{"compound": "Cs2V5O13", "space_group": "I4mm", "system": "neutral Ne interstitial, 40-atom cell", "method": "HSE06 hybrid DFT", "calculated energy of the lowest unoccupied state relative to the highest occupied state [eV]": 2.208, "total magnetic moment per cell [μB]": 2, "largest atomic spin magnetic moment [μB]": 0.707}
{"compound": "CdSiSb2", "space_group": "I-42d", "system": "vanadium substitutional on Si, substituted fraction x = 1/8", "method": "CAM-B3LYP", "calculated energy of the lowest unoccupied state relative to the highest occupied state [eV]": 2.378, "largest atomic spin magnetic moment [μB]": 2.042}
{"compound": "CuGe2As3", "space_group": "Cc", "system": "Al substitutional on Ge (AlGe) (site 1 of 2), substituted fraction x = 1/12", "method": "DFT-LDA", "calculated energy of the lowest unoccupied state relative to the highest occupied state [eV]": 0.000}
{"compound": "rutile germanium(IV) oxide", "system": "Ir substitutional on Ge (IrGe), substituted fraction x = 1/8", "method": "HISS", "calculated energy of the lowest unoccupied state relative to the highest occupied state [eV]": 2.679, "total magnetic moment per cell [μB]": 1, "largest atomic spin magnetic moment [μB]": 0.619}
{"compound": "Ga7P2As2Sb3", "space_group": "P1", "system": "Cd substitutional on Ga (CdGa) (next to 4 Sb), substituted fraction x = 1/14", "method": "HSE06 hybrid DFT", "calculated energy of the lowest unoccupied state relative to the highest occupied state [eV]": 0.000}
{"compound": "UMnO4", "space_group": "Imma", "method": "HSE06 hybrid DFT", "calculated energy of the lowest unoccupied state relative to the highest occupied state [eV]": 1.078, "largest atomic spin magnetic moment [μB]": 4.447}
{"compound": "Sr3Ga3N5", "space_group": "P-1", "system": "neutral missing Sr atom (VSr) (site 3 of 3), 44-site supercell", "method": "TM", "calculated energy of the lowest unoccupied state relative to the highest occupied state [eV]": 0.134}
{"compound": "sinoite (disilicon dinitride oxide)", "system": "Ru substitutional on Si (RuSi), doped with 25% ruthenium", "method": "DFT (PBEsol)", "calculated energy of the lowest unoccupied state relative to the highest occupied state [eV]": 0.733}